{"formula": "Hf4CN3", "sg": "Pmmm", "case": "under uniaxial strain of -2.4% in the [001] direction", "xc": "SevenNet-l3i5 (machine-learned potential)", "average volume per atom [A^3/atom]": 11.8}
{"formula": "HfSnSe4", "sg": "P4/mmm", "xc": "DFT (PBE)", "average volume per atom [A^3/atom]": 25.2}
{"formula": "ScBi2AlO6", "sg": "R3", "xc": "DFT (PBEsol)", "average volume per atom [A^3/atom]": 12.2}
{"formula": "ordered Cd0.5Hg0.5Se", "sg": "P-4m2", "xc": "DFT (PBE)", "average volume per atom [A^3/atom]": 30.2}
{"formula": "ordered W0.5Mo0.5S1.5Se0.5", "sg": "P3m1", "case": "+1.5% isotropic strain within the (0001) plane", "xc": "MACE-MPA-0+D3(BJ) (machine-learned potential)", "average volume per atom [A^3/atom]": 18.8}
{"formula": "CoNi3Al4", "sg": "P4/mmm", "xc": "MEAM (force field)", "average volume per atom [A^3/atom]": 11.9}
{"formula": "Sn2CSi", "sg": "R3m", "case": "-1% biaxial strain in the (0001) plane", "xc": "PET-OMAD-S (machine-learned potential)", "average volume per atom [A^3/atom]": 20.6}
{"formula": "SnPtSSe3", "sg": "Pm", "xc": "DFT-LDA", "average volume per atom [A^3/atom]": 21.2}
{"formula": "Cd2HgSeTe2", "sg": "P3m1", "case": "+1.5% isotropic strain within the (0001) plane", "xc": "Stillinger-Weber (force field)", "average volume per atom [A^3/atom]": 32.5}
{"formula": "LaIrGe3", "sg": "I4mm", "xc": "rSCAN", "average volume per atom [A^3/atom]": 20.0}
{"formula": "YScIn2N4", "sg": "Fmmm", "case": "under uniaxial strain of -1.5% in the [010] direction", "xc": "DFT (PBE)", "average volume per atom [A^3/atom]": 13.1}
{"formula": "MoReSe4", "sg": "P-6m2", "xc": "DFT-LDA", "average volume per atom [A^3/atom]": 19.0}
{"formula": "TiV2NbO8", "sg": "Pmmm", "case": "at 5 GPa", "xc": "SevenNet-0 (machine-learned potential)", "average volume per atom [A^3/atom]": 10.9}
{"formula": "ordered Mg0.75Cd0.25O", "sg": "Pm-3m", "xc": "MACE-MPA-0+D3(BJ) (machine-learned potential)", "average volume per atom [A^3/atom]": 10.6}
{"formula": "BiTaSe4", "sg": "Cmmm", "xc": "MACE-MPA-0 (machine-learned potential)", "average volume per atom [A^3/atom]": 28.4}
{"formula": "ordered Si0.5Ge0.5", "sg": "Cc", "xc": "GFN1-xTB (tight binding)", "average volume per atom [A^3/atom]": 23.1}